{"formula": "TaN", "sg": "P6̄m2", "case": "WC-type phase, uniaxially strained normal to (0001), no Poisson relaxation", "xc": "DFT-r2SCAN", "remark": "past the first instability in r2SCAN", "Ta-N bond length (most elongated bond of this type) under a tensile strain of 15% [Å]": 2.372, "Ta-N bond length (most elongated bond of this type) under a tensile strain of 18% [Å]": 2.402, "Ta-N bond length (most elongated bond of this type) under a tensile strain of 21% [Å]": 2.433, "Ta-N bond length (most elongated bond of this type) under a tensile strain of 24% [Å]": 2.464, "Ta-N bond length (most elongated bond of this type) under a tensile strain of 27% [Å]": 2.496, "Ta-N bond length (most elongated bond of this type) under a tensile strain of 30% [Å]": 2.528}
{"formula": "InN", "sg": "P6₃mc", "case": "threading dislocation of pure edge character (Burgers vector a), Burgers vector 1/3⟨11-20⟩, line along [0001], glide plane (1-100), core structure: 5/7 ring, dipole array with cores 19 Å apart", "xc": "HSE06 on r²SCAN geometries", "remark": "the same calculation in r2SCAN missed its lab check; the cell has little or no gap, so it may not be converged; an electronic state is unsure", "core energy relative to the lowest-energy core structure in r2SCAN [eV/Å]": 0.004}
{"formula": "sellaite (MgF₂)", "case": "phosphorus at an interstitial site, μ_i = μ_i(pure element) for every species", "xc": "r²SCAN with HSE06 band edges", "remark": "a lower state may be missing; not checked against measurements", "defect formation energy at mid-gap [eV]": 6.34, "lowest-formation-energy charge state at midgap [e]": 1}
{"formula": "(311) TB in C11b WSi₂", "xc": "r²SCAN + Landauer transport", "remark": "this method missed its lab check on pure metals' clean boundaries; sensitive to the cell, as the crystal has few channels; may not be converged", "RA [fΩ m²]": 14.7, "average probability of electron reflection [%]": 66.4, "Landauer–Büttiker conductance per unit area [×10¹⁵ S/m²]": 0.04530}
{"formula": "wurtzite Al0.67Sc0.33N with B on 16.7% of the cation sites", "case": "(0001) film at -1% biaxial strain, one quasi-random Al24Sc16B8N48 cell", "xc": "DFT-PBEsol", "remark": "not checked against measurements", "ε_⊥^S (static, E ⊥ c)": 11.77, "clamped static relative permittivity along the c axis": 17.20}
{"formula": "gas-phase dissociation Ge(OMe)⁻ → Ge + OCH3⁻", "xc": "ωB97M-V//ωB97X-D3(BJ)", "remark": "not checked against measurements; an atom's spin-orbit lowering may be too small", "fragmentation energy at 0 K [eV]": 2.77}
{"formula": "gas-phase reaction WO2F2 + H2 → WO2HF + HF", "xc": "CCSD(T)//PBE0-D3(BJ)", "remark": "not checked against measurements", "298 K reaction enthalpy [kJ/mol]": 111.5}
{"formula": "InGaZnO4", "sg": "P2/m", "case": "Mg on Zn's site next to interstitial F, Ga and Zn ordered in rows, charge -1, atom: O with 2 Ga at 1.81 to 2.02 Å, 1 Mg at 2.06 Å, 1 Zn at 2.09 Å and 1 F at 2.37 Å, 2.1 Å from the defect", "xc": "DFT-r2SCAN", "ground-state partial charge on oxygen from Bader analysis [e]": -1.36, "change in O Bader charge relative to the perfect crystal [e]": -0.06}
{"formula": "threefold-coordinated Ga atom with one dangling bond and three N neighbours, near the interface between SiO₂ and the polar faces of GaN", "case": "0.7 Å into the GaN from interface 1, the Ga face, (0001), of GaN against SiO2, total charge +1, reaction: Ga-H + H on an anion → bare Ga + H2", "xc": "HISS + transition-state theory with a kT/h prefactor", "remark": "one path at one site in one model; not checked against measurements", "log10 of the ZPE-corrected forward rate constant in s⁻¹ at 125 °C": 7.8, "log10 of the ZPE-corrected forward rate constant in s⁻¹ at 400 °C": 10.1, "log10 of the ZPE-corrected reverse rate constant in s⁻¹ at 125 °C": 10.5, "log10 of the ZPE-corrected reverse rate constant in s⁻¹ at 400 °C": 11.7}
{"formula": "CaSi2", "sg": "R-3m", "case": "0.2 at.% excess Ca", "xc": "RPBE + transition-state theory with r²SCAN vibrations", "remark": "the same calculation in r2SCAN missed its lab check on diffusion in compounds; a lower path may exist", "E_a(Ca, ⊥ c, 300 °C) for net transport, non-tracer [eV]": 3.02, "log10 of the mass-transport (not tracer) diffusion coefficient of Ca in cm²/s at 100 °C in the basal plane": -35.9, "log10 of the mass-transport (not tracer) diffusion coefficient of Ca in cm²/s at 300 °C in the basal plane": -23.5, "log10 of the mass-transport (not tracer) diffusion coefficient of Ca in cm²/s at 400 °C in the basal plane": -19.5}
{"formula": "W", "sg": "Pm3̄n", "case": "O at a vacancy trap site, lowest-energy W site, O coordinated by 4 W", "xc": "DFT-r2SCAN", "O vibrational energy ħω (lowest of three modes, frozen host lattice) [meV]": 45, "second-lowest of the three local vibrational mode energies of O (host atoms fixed) [meV]": 45, "ħω_max of the three O modes (fixed host) [meV]": 56}
{"formula": "isolated K atom on a suspended pristine 1T-PtS₂ monolayer", "case": "at its final position after adsorption", "xc": "r²SCAN+rVV10", "Bader partial charge of potassium [e]": 0.89, "distance of closest approach between K and S atoms [Å]": 3.12}